DFT results

Task: estimate the r2SCAN meta-GGA result for Sn3La6O2 (I4/mmm).
Answer: D(E) averaged from about 0.4 eV below to about 0.4 eV above E_F 0.491 states/eV per atom

Q: What does r2SCAN+rVV10 give for In2Cu7FeMg2 (Pm) (widely separated impurity pair)?
A: The D(E) averaged from about 0.4 eV below to about 0.4 eV above E_F is 0.425 states/eV per atom, the spin polarization near E_F is -8.44 %, the total magnetic moment per cell is 5.779 μB and the largest single-site spin moment (m_max) is 2.956 μB.

Task: estimate the DFT (PBEsol) result for MnVTa (Imma) (remark: doubtful: the cells may be in different spin or electronic states, so their differences needn't come from the stated change).
Answer: D(E) averaged from about 0.4 eV below to about 0.4 eV above E_F 1.077 states/eV per atom

Q: What does vdW-DF3-opt2 give for Ni3Ca2P4 (P-4m2)?
A: The D(E) averaged from about 0.4 eV below to about 0.4 eV above E_F is 0.494 states/eV per atom.

Q: What does HSE03 give for a Sn atom occupying a Mg lattice site in Pt9YMg2 (P4/mmm) (1 of 4 replaced)?
A: The D(E) averaged from about 0.4 eV below to about 0.4 eV above E_F is 0.590 states/eV per atom.

Task: estimate the r2SCAN+D3(BJ) result for a neutral vacancy on the Hf sublattice (next to 6 S) in NbHf2S3Te3 (P3m1) (36 atoms per supercell).
Answer: D(E) averaged from about 0.4 eV below to about 0.4 eV above E_F 0.561 states/eV per atom

Task: estimate the r2SCAN meta-GGA result for a neutral vacancy on the Hf sublattice in Al2Co2Ir2MnHf (P-4m2) (32 atoms per supercell).
Answer: D(E) averaged from about 0.4 eV below to about 0.4 eV above E_F 0.311 states/eV per atom, spin polarization near E_F 14.72 %, total magnetic moment per cell 24.35 μB and largest single-site spin moment (m_max) 3.545 μB

Task: estimate the HSE06 hybrid DFT result for Ga substituting for Ge in L12 Ni3Ge (Pm-3m) (1 in 8).
Answer: D(E) averaged from about 0.4 eV below to about 0.4 eV above E_F 0.506 states/eV per atom

Task: estimate the HSE06 hybrid DFT result for Zn substituting for Cu in HfCuSn (P31m) (1 in 9).
Answer: D(E) averaged from about 0.4 eV below to about 0.4 eV above E_F 0.355 states/eV per atom

Q: What does r2SCAN meta-GGA give for Hf3Zr3AuSb2 (P31m)?
A: The D(E) averaged from about 0.4 eV below to about 0.4 eV above E_F is 0.572 states/eV per atom.

Task: estimate the HSE12s result for Zn substituting for Ga in Sc6Ga2N (Fm-3m) (1 in 8).
Answer: D(E) averaged from about 0.4 eV below to about 0.4 eV above E_F 0.755 states/eV per atom

Task: estimate the SOGGA result for a Cd atom occupying a Sn lattice site in SnCu4Ag (F-43m) (1 of 4 replaced).
Answer: D(E) averaged from about 0.4 eV below to about 0.4 eV above E_F 0.363 states/eV per atom

Q: What does HSE06 hybrid DFT give for Ti5B6 (Cmmm) (remark: doubtful: the average over energy may be far from the value at the Fermi level itself, and can even change the other way)?
A: The D(E) averaged from about 0.4 eV below to about 0.4 eV above E_F is 0.301 states/eV per atom.

Q: What does WC give for a neutral vacancy on the Hf sublattice (site 1 of 2) in HfAs (R3m) (28 atoms per supercell)?
A: The D(E) averaged from about 0.4 eV below to about 0.4 eV above E_F is 0.397 states/eV per atom.

Task: estimate the HSE06 hybrid DFT result for As substituting for Te (next to 3 Re) in TaRe3S4Te4 (R3m) (1 in 16).
Answer: D(E) averaged from about 0.4 eV below to about 0.4 eV above E_F 0.273 states/eV per atom

Q: What does r2SCAN+SOC give for an Al atom occupying a Zn lattice site (site 3 of 3) in Ga3Zn4Ca2Si (P-4m2) (1 of 12 replaced)?
A: The D(E) averaged from about 0.4 eV below to about 0.4 eV above E_F is 0.283 states/eV per atom.

Q: What does DFT-LDA give for a Cl atom occupying a S lattice site (site 3 of 6) in Ge3Bi2S6 (Cm) (1 of 18 replaced)?
A: The D(E) averaged from about 0.4 eV below to about 0.4 eV above E_F is 0.218 states/eV per atom.

Task: estimate the DFT (PBEsol) result for In4NAs2Sb (Cm).
Answer: D(E) averaged from about 0.4 eV below to about 0.4 eV above E_F 0.152 states/eV per atom

Q: What does SOGGA give for an Ag atom occupying a Cu lattice site in Ga2CuAu4Sr (R-3m) (1 of 4 replaced)?
A: The D(E) averaged from about 0.4 eV below to about 0.4 eV above E_F is 0.359 states/eV per atom.

Q: What does BEEF-vdW give for SnAuPd2 (P4/mmm)?
A: The D(E) averaged from about 0.4 eV below to about 0.4 eV above E_F is 0.496 states/eV per atom.

Q: What does r2SCAN meta-GGA give for Fe4ULiP4 (Cmmm)?
A: The D(E) averaged from about 0.4 eV below to about 0.4 eV above E_F is 0.670 states/eV per atom.

Task: estimate the OFR2 result for a neutral N interstitial in Al3NiPtRh (P4mm) (24 atoms per supercell).
Answer: D(E) averaged from about 0.4 eV below to about 0.4 eV above E_F 0.351 states/eV per atom

Q: What does BEEF-vdW give for Sn3AuSb2 (I4/mmm)?
A: The D(E) averaged from about 0.4 eV below to about 0.4 eV above E_F is 0.464 states/eV per atom.

Task: estimate the r2SCAN+SOC result for Ti4C2GeSn (P-6m2).
Answer: D(E) averaged from about 0.4 eV below to about 0.4 eV above E_F 0.423 states/eV per atom

Q: What does HSE06 hybrid DFT give for a Pb atom occupying a Ge lattice site in Ru2HfGe (Fm-3m) (1 of 8 replaced)?
A: The D(E) averaged from about 0.4 eV below to about 0.4 eV above E_F is 0.064 states/eV per atom.

Q: What does r2SCAN meta-GGA give for Nb3Co8Al (Pmmm) (remark: doubtful: the average over energy may be far from the value at the Fermi level itself, and can even change the other way)?
A: The D(E) averaged from about 0.4 eV below to about 0.4 eV above E_F is 0.562 states/eV per atom.

Task: estimate the BEEF-vdW result for an Au atom occupying a Pt lattice site (next to 6 Co, 4 Pd and 2 Pt) in PdPt2Co5 (Pmm2) (1 of 8 replaced).
Answer: D(E) averaged from about 0.4 eV below to about 0.4 eV above E_F 1.102 states/eV per atom, spin polarization near E_F -62.84 %, total magnetic moment per cell 38.51 μB and largest single-site spin moment (m_max) 1.783 μB

Q: What does r2SCAN meta-GGA give for Ir23TaNb8 (P4/mmm)?
A: The D(E) averaged from about 0.4 eV below to about 0.4 eV above E_F is 0.428 states/eV per atom.

Task: estimate the BEEF-vdW result for a neutral vacancy on the Pd sublattice in InPd2Sr (R-3m) (32 atoms per supercell).
Answer: D(E) averaged from about 0.4 eV below to about 0.4 eV above E_F 0.485 states/eV per atom

Q: What does r2SCAN meta-GGA give for an Er atom occupying a Sr lattice site in tetragonal CuSrO2 (1 of 8 replaced)?
A: The D(E) averaged from about 0.4 eV below to about 0.4 eV above E_F is 0.156 states/eV per atom, the spin polarization near E_F is -1.47 %, the total magnetic moment per cell is 2.991 μB and the largest single-site spin moment (m_max) is 2.941 μB.

Task: estimate the MS1 result for a neutral Li interstitial in NbSi4C5 (P3m1) (70-atom cell).
Answer: D(E) averaged from about 0.4 eV below to about 0.4 eV above E_F 0.181 states/eV per atom

Task: estimate the r2SCAN meta-GGA result for Au4LaLi3 (C2/m).
Answer: D(E) averaged from about 0.4 eV below to about 0.4 eV above E_F 0.361 states/eV per atom